Simulation summary

interfacial C in the Cu(111)/Ta-TaN(0001) coincidence interface (Ta-terminated TaN, WC structure type), interfacial solute density of one atom per 0.66 nm², 4:3 surface cells in coincidence at 30°, TaN side strained by -0.6% and -0.6% | r2SCAN (remark: this method missed its lab check; an idealized interface, with no sites tried inside the TaN; the two sides sheared, so it depends on the coverage; the host has moments that may be an artifact; the conductor would break within itself first) | Rice-Wang change in the work of separation per solute atom (negative if embrittling) (solute on the TaN fracture surface): -0.90 eV | change in the work of separation per area (solute on the TaN fracture surface): -0.22 J/m²
bare Ru(0001) surface, reaction C2H5O* + H2O → EtOH + OH* at a full inhibitor layer of ethanol (bound by EtOH → C2H5O* + ½ H2; 5.7 per nm²), A = 1.57 nm² per cell | rev-vdW-DF2//r²SCAN+rVV10 (remark: r2SCAN+rVV10 missed its lab check on layers' densities and losses; a barrierless path may exist; includes a rearrangement of the surface) | activation barrier (from the adsorbed state): 0.15 eV
3C-SiC crystal (F-43m) with 3.0×10²¹ boron atoms per cubic centimeter incorporated on 6.25% of its silicon sites, neutral dopants in a periodic supercell, lattice constants fixed at the undoped r2SCAN values, -43m site symmetry | r2SCAN (remark: not checked against measurements) | mean nearest-neighbor distance of B: 1.770 Å | displacement of B from the lattice site: 0.00 Å | mean nearest-neighbor distance of the replaced atom in the undoped host: 1.887 Å
TiN(111) surface with 1 ML of NH at the lattice positions of the next N layer, reaction N-H* + MoO2Cl2 → N-MoO2Cl* + HCl, at a gas pressure of 10 Pa, in a 0.93 nm² simulation cell | transition-state theory on rev-vdW-DF2//r²SCAN+rVV10 (remark: this method missed its lab check on sticking probabilities) | log10 of the reverse rate constant in s⁻¹ (250 °C): -0.6 | log10 of the reaction probability per collision (250 °C): -7.1
Si-Si bond cleavage in Si(SiH3)(OH)2-SiH3 (a cluster model of silicon) by NH3 in aqueous solution, microsolvated by 3 extra waters, 1 mol/L etchant, associative route | ωB97M-V/SMD//B3LYP-D4 (remark: this method missed its lab check) | electronic energy of the product complex relative to the separated reactants: -133.3 kJ/mol
bare Si(100) slab with p(2×2) dimer buckling, O atom (in CO; bonded to C) of reacted Mo(CO)6 (split into C5MoO5 (on Si) and CO (on Si)), adsorbate coverage of 0.85 per nm² | r²SCAN ΔSCF on r²SCAN+rVV10 geometries (remark: its lab check passed, but had no case like this; other products may be lower; less sure, as electrons probably drifted into a level that the hole pulls down) | core-level O 1s binding energy (from the vacuum level of the adsorbate-free surface, calibrated to one measured line): 538.51 eV
ZrSiO4 (space group #141), substitutional F impurity at the O site adjacent to a H interstitial defect, charge-state-specific ground-state geometry | HSE06 (remark: the pair may not be bound; not checked against measurements) | transition level above the valence band top at a hydrostatic volume change of -1.5% (+2/0): 3.944 eV | transition level above the valence band top at a hydrostatic volume change of +1.5% (+2/0): 3.986 eV | transition level above the valence band top at -2% biaxial strain in the (001) plane (+2/0): 3.895 eV | transition level above the valence band top at +2% biaxial strain in the (001) plane (+2/0): 4.019 eV | transition level above the valence band top at -1% strain under uniaxial stress along [100] in the most favourable orientation (+2/0): 3.988 eV | transition level above the valence band top at +1% strain under uniaxial stress along [100] in the most favourable orientation (+2/0): 4.020 eV
the reaction 3 Mo(CO)6(g) + 4/3 SiH3Cl(g) → Mo3Si(s) + 1/3 SiCl4(g) + 18 CO(g) + 2 H2(g) | ωB97M-V with measured sublimation enthalpies and rev-vdW-DF2's formation energy of the solid (remark: this method missed its lab check) | reaction enthalpy at 298 K: 5.01 eV